First-principles data

According to r2SCAN, Ba$_2$CuGaZn$_6$ in R-3m has a per-atom electron population of the occupied Ba(5p) states of 6.0, an occupied Ba 5p band center relative to the Fermi level of -13.95 eV, a per-atom electron population of the occupied Cu(3d) states of 9.8, an occupied Cu 3d band center relative to the Fermi level of -3.45 eV, a per-atom electron population of the occupied Zn(3d) states of 10 and an occupied Zn 3d band center relative to the Fermi level of -7.46 eV. At the r2SCAN level, D022 Ni$_3$V in I4/mmm shows an absorption cross section per particle volume (C$_{abs}$/V) for a small sphere immersed in water, 400 to 700 nm of 6.3 μm²/μm³ and an absorption cross section per particle volume (C$_{abs}$/V) for a small sphere immersed in water, 700 to 1350 nm of 2.1 μm²/μm³.